crystal & case & functional & on-site force constant of Cr (softest direction) [eV/Å²] & on-site force constant of Cr (intermediate direction) [eV/Å²] & on-site force constant of Cr (stiffest direction) [eV/Å²] \\
\hline
β-Ga$_{2}$O$_{3}$ & chromium substitutional on gallium (CrGa), Ga octahedral site, q=+1, 2 unpaired spins & r²SCAN & 22.3 & 23.7 & 26.1 \\